Simulation summary

When V_Se (q = 0) (site 2 of 3) in rhombohedral ordered ZnS0.625Se0.375 in R3m, #160 (calculated in a cell of 48 atoms) is calculated with HSE06 hybrid DFT (remark: doubtful: the step to a band edge, which was taken from another method's bands, may not hold here), the theoretical largest E_g near the Fermi energy is 2.560 eV and the theoretical occupied-unoccupied gap is 2.560 eV. When In substituting for Pt (site 2 of 2) in TiPt2S5Se in P3m1 (25% In) is calculated with r2SCAN+D3(BJ), the a-axis lattice constant is 3.548 Å, the lattice constant c is 16.22 Å, the doped-site bond distance d_avg, averaged over the 6 nearest neighbours is 2.572 Å and the relative change in mean atomic volume is 1.142 %. When orthorhombic WSiGe in Amm2, #38 is calculated with r2SCAN meta-GGA, the average volume per atom is 14.5 A^3/atom. When Ni substituting for Co in ScZrRuCo in F-43m (1 in 8) is calculated with DFT (PBEsol), the DOS within ~0.4 eV of E_F is 0.540 states/eV per atom, the spin polarization near the Fermi level is 9.67 %, the M_tot per cell is 1.681 Bohr magnetons and the highest spin magnetic moment among all atomic sites is 0.347 Bohr magnetons.